Calculated properties

At the LAK on r2SCAN geometries level, an O atom (bonded to 1 In, 2 Ga and 1 Zn at 1.86 to 2.49 Å) in non-crystalline In–Ga–Zn oxide with [In]:[Ga]:[Zn] = 2:3:1 (quenched structure 1, no defects) (remark: such values missed their lab check; a learned potential made the glass) shows a ¹⁷O QCC (C_Q) of 2.92 MHz.
According to HSE06 on r2SCAN geometries, an O atom (bonded to 4 In at 2.12 to 2.25 Å) in amorphous In-Ga-O with In:Ga = 2:1 (quenched structure 2, no defects) (remark: such values missed their lab check; a learned potential made the glass; the sign means little, as η is near 1) has a ¹⁷O QCC (C_Q) of -1.95 MHz.
According to LAK on r2SCAN geometries, an O atom (bonded to 3 In and 1 Ga; to 2 In, 1 Ga and 1 Zn without the defect; 2.73 Å from the defect) at interstitial H (charge -1; as H on metal; nearest metals Zn at 1.7 Å, Zn at 1.8 Å, In at 2.6 Å, In at 2.9 Å and Ga at 3.0 Å) in non-crystalline In–Ga–Zn oxide with [In]:[Ga]:[Zn] = 5:1:6 (remark: such values missed their lab check; a learned potential made the glass; usually not the lowest form at this charge; the sign means little, as η is near 1) has a ¹⁷O QCC (C_Q) of 1.62 MHz.
According to LAK on r2SCAN geometries, an O atom (bonded to 2 In and 2 Zn; 3.37 Å from the defect) at an O vacancy (charge 0; the missing O was bonded to 1 In and 3 Zn; nearest metals In at 1.7 Å, Zn at 1.7 Å, Zn at 1.7 Å, Zn at 2.6 Å and Zn at 3.3 Å) in amorphous In-Zn oxide (In:Zn = 1:1) (remark: such values missed their lab check; a learned potential made the glass) has a ¹⁷O QCC (C_Q) of 2.43 MHz.
According to LAK on r2SCAN geometries, an O atom (bonded to 1 In and 2 Zn at 1.88 to 2.08 Å) in non-crystalline In–Ga–Zn oxide with [In]:[Ga]:[Zn] = 1:1:2 (quenched structure 3, no defects) (remark: such values missed their lab check; a learned potential made the glass) has a ¹⁷O QCC (C_Q) of 4.11 MHz.
According to LAK on r2SCAN geometries, an O atom (bonded to 1 In, 1 Ga and 1 Zn; 3.03 Å from the defect) at an O vacancy (charge 0; the missing O was bonded to 1 In and 3 Zn; nearest metals Zn at 1.6 Å, Zn at 1.8 Å, In at 1.9 Å, Zn at 2.5 Å and Ga at 3.3 Å) in a-InGaZnO4 (remark: such values missed their lab check; a learned potential made the glass) has a ¹⁷O QCC (C_Q) of 4.38 MHz.
At the HSE06 on r2SCAN geometries level, an O atom (bonded to 4 In at 2.08 to 2.53 Å) in non-crystalline In–Ga–Zn oxide with [In]:[Ga]:[Zn] = 5:1:3 (quenched structure 2, no defects) (remark: such values missed their lab check; a learned potential made the glass; the sign means little, as η is near 1) shows a ¹⁷O QCC (C_Q) of 3.01 MHz.
At the r²SCAN level, an O atom (bonded to 2 In and 2 Zn at 1.96 to 2.16 Å) in non-crystalline In–Ga–Zn oxide with [In]:[Ga]:[Zn] = 2:1:2 (quenched structure 3, no defects) (remark: such values missed their lab check; a learned potential made the glass; the sign means little, as η is near 1) shows a ¹⁷O QCC (C_Q) of -2.75 MHz and an asymmetry parameter η of the electric field gradient tensor of 0.96.
At the LAK on r2SCAN geometries level, an O atom (bonded to 2 In and 1 Ga at 1.81 to 2.11 Å) in non-crystalline In–Ga–Zn oxide with [In]:[Ga]:[Zn] = 1:2:1 (quenched structure 4, no defects) (remark: such values missed their lab check; a learned potential made the glass) shows a ¹⁷O QCC (C_Q) of 4.13 MHz.
At the LAK on r2SCAN geometries level, an O atom (bonded to 2 In and 2 Zn at 1.99 to 2.17 Å) in non-crystalline In–Ga–Zn oxide with [In]:[Ga]:[Zn] = 2:1:1 (quenched structure 5, no defects) (remark: such values missed their lab check; a learned potential made the glass) shows a ¹⁷O QCC (C_Q) of 2.12 MHz.
According to HSE06 on r2SCAN geometries, an O atom (of a hydroxyl; neighbours Ga at 1.92 Å (which has 4 O), Zn at 2.01 Å (4 O), Zn at 2.18 Å (4 O); H at 0.985 Å; 0.98 Å from the defect) at interstitial H (charge +1; as a hydroxyl; nearest metals Ga at 2.4 Å, Zn at 2.5 Å, Ga at 2.7 Å, Ga at 2.8 Å and Zn at 2.8 Å) in amorphous Ga-Zn-O with Ga:Zn = 2:1 (remark: such values missed their lab check; a learned potential made the glass) has a ¹⁷O QCC (C_Q) of -5.20 MHz and an asymmetry parameter η of the electric field gradient tensor of 0.80.
At the HSE06 on r2SCAN geometries level, an O atom (bonded to 3 Ga; 3.12 Å from the defect) at an O vacancy holding one H (charge -1; as H on metal; the missing O was bonded to 2 Ga and 1 Zn; nearest metals Zn at 1.9 Å, Ga at 2.0 Å, Ga at 2.7 Å, Ga at 3.2 Å and In at 3.4 Å) in amorphous In-Ga-Zn oxide (In:Ga:Zn = 1:3:2) (remark: such values missed their lab check; a learned potential made the glass; metals trap two of the electrons, and in HSE06 such forms are almost never as stable as charge +1) shows a ¹⁷O QCC (C_Q) of 5.35 MHz.
At the r²SCAN level, an O atom (bonded to 3 In and 1 Zn; 3.06 Å from the defect) at an O vacancy (charge +2; the missing O was bonded to 4 In; nearest metals In at 2.1 Å, In at 2.2 Å, In at 2.3 Å, In at 2.3 Å and In at 3.4 Å) in amorphous In-Zn-O with In:Zn = 5:1 (remark: such values missed their lab check; a learned potential made the glass; includes a lasting rearrangement of the glass; the sign means little, as η is near 1) shows a ¹⁷O QCC (C_Q) of -2.59 MHz and an asymmetry parameter η of the electric field gradient tensor of 0.96.
According to HSE06 on r2SCAN geometries, an O atom (neighbours Zn at 1.96 Å (which has 4 O), In at 2.04 Å (6 O), In at 2.23 Å (5 O); 2.63 Å from the defect) at interstitial H (charge -1; as H on metal; nearest metals In at 1.8 Å, In at 2.1 Å, Ga at 3.3 Å, Zn at 3.4 Å and In at 3.6 Å) in amorphous In-Ga-Zn oxide (In:Ga:Zn = 2:2:1) (remark: such values missed their lab check; a learned potential made the glass; usually not the lowest form at this charge) has a ¹⁷O QCC (C_Q) of 6.08 MHz and an asymmetry parameter η of the electric field gradient tensor of 0.66.
According to HSE06 on r2SCAN geometries, an O atom (bonded to 2 In and 2 Zn at 1.98 to 2.18 Å) in amorphous In-Zn-O with In:Zn = 1:2 (quenched structure 2, no defects) (remark: such values missed their lab check; a learned potential made the glass) has a ¹⁷O QCC (C_Q) of 3.21 MHz.
At the LAK on r2SCAN geometries level, an O atom (bonded to 4 In; 3.59 Å from the defect) at an O vacancy (charge +2; the missing O was bonded to 3 In; nearest metals In at 2.6 Å, In at 2.6 Å, In at 2.7 Å, In at 3.1 Å and In at 3.5 Å) in non-crystalline In–Ga–Zn oxide with [In]:[Ga]:[Zn] = 3:1:1 (remark: such values missed their lab check; a learned potential made the glass) shows a ¹⁷O QCC (C_Q) of -2.10 MHz.